Computed values

Compound; Case; Method; Remark; Result
amorphous indium zinc oxide with an atomic In:Zn ratio of 1:2; "In atom (neighbours O at 2.05, 2.07, 2.15 and 2.18 Å; nearest metal In at 3.14 Å; 5.0 Å from the defect) at an O vacancy holding one H (charge 0; as H on metal; the missing O was bonded to 1 In and 2 Zn; nearest metals Zn at 1.8 Å, Zn at 2.0 Å, In at 2.1 Å, In at 3.2 Å and Zn at 3.3 Å)"; HSE06 on r2SCAN geometries; "a learned potential made the glass; it may ionize in a larger cell; this form is never the stable one in HSE06"; "Ns↑ − Ns↓ in the atom's PAW sphere 0.054 electrons; p component of the local spin magnetization in the PAW sphere 0.040 electrons; nd↑ − nd↓ in the atom's PAW sphere 0.016 electrons"
reaction in water in which HO₂⁻ retains its O–O bond while cleaving the Si–Ge bond of a SiH₂(GeH₃)-GeH₃ cluster used to model SiGe; 3 extra explicit H2O, [etchant] = 1 M, associative pathway; LC-ωPBE-D3(BJ)/SMD//B3LYP-D4; "this method missed its lab check; the change with temperature is unreliable; ωB97M-V's barriers for Ge and SiGe are far above those from measured etch rates"; log10 of the per-bond transition state theory rate in s⁻¹ at 80 °C in 1 M etchant 2.6